Calculations on tetragonal Mn2RuAuSb2 [P-4m2] with MACE-MPA-0 (machine-learned potential) yield a lowest optical-branch frequency at the BZ center (negative for an imaginary mode) of 69.73 cm⁻¹.
Calculations on trigonal YTaN2O [P3221] with r2SCAN yield a lowest optical-branch frequency at the BZ center (negative for an imaginary mode) of -192.4 cm⁻¹.
Calculations on cubic Y3ZrO [Pm-3m] with SevenNet-l3i5 (machine-learned potential) yield a lowest optical-branch frequency at the BZ center (negative for an imaginary mode) of 110.8 cm⁻¹.
With PBEsol, we obtain for triclinic NaGaCl3Br [P1] a lowest optical-branch frequency at the BZ center (negative for an imaginary mode) of 37.85 cm⁻¹, an orientationally averaged electronic relative permittivity ε_r,∞ of 2.677 and an isotropically averaged refractive index n(λ → ∞) of 1.636.
Calculations on cubic RuCuP [F-43m] with PBEsol yield a lowest optical-branch frequency at the BZ center (negative for an imaginary mode) of 220.4 cm⁻¹.
With PET-OMat-S (machine-learned potential), we obtain for Ba2Fe2O7 [Fd-3m] a lowest optical-branch frequency at the BZ center (negative for an imaginary mode) of -284.5 cm⁻¹.
Calculations on Ag5Mn2Sb [I4mm] with SevenNet-0 (machine-learned potential) (remark: doubtful: it relaxed to a cell whose proportions differ from the given one's by over 8%) yield a lowest optical-branch frequency at the BZ center (negative for an imaginary mode) of 42.01 cm⁻¹.
With PET-OMAD-S (machine-learned potential), we obtain for monoclinic Zn3Sn3Se5Te [C2/m] a lowest optical-branch frequency at the BZ center (negative for an imaginary mode) of -59.58 cm⁻¹.
With PBEsol, we obtain for InGaAl5As7 [R3m] a lowest optical-branch frequency at the BZ center (negative for an imaginary mode) of 31.75 cm⁻¹.
Calculations on monoclinic Y4PSe2Te [P2/m] with MACE-MPA-0 (machine-learned potential) yield a lowest optical-branch frequency at the BZ center (negative for an imaginary mode) of 70.94 cm⁻¹.
With HSE06, we obtain for WGaI6 [F-43m] a lowest optical-branch frequency at the BZ center (negative for an imaginary mode) of -62.26 cm⁻¹.
Calculations on rhombohedral Sr2RhAl [R3m] with PET-OMat-S (machine-learned potential) yield a lowest optical-branch frequency at the BZ center (negative for an imaginary mode) of 98.94 cm⁻¹.